Simulation summary

When an O atom (bonded to 2 In, 1 Ga and 1 Zn; 3.87 Å from the defect) at interstitial H (charge -1; as a hydroxyl; nearest metals Zn at 2.3 Å, Ga at 2.3 Å, In at 2.5 Å, Ga at 2.8 Å and In at 2.8 Å) in amorphous phase of InGaZnO₄ (3 K/ps quench) is calculated with DFT-r2SCAN (remark: such values missed their lab check; a learned potential made the glass; it may ionize in a larger cell; metals trap two of the electrons, and in HSE06 such forms are almost never as stable as charge +1), the electric quadrupole coupling constant C_Q of the O-17 nucleus is -2.47 MHz and the electric field gradient asymmetry parameter is 0.84.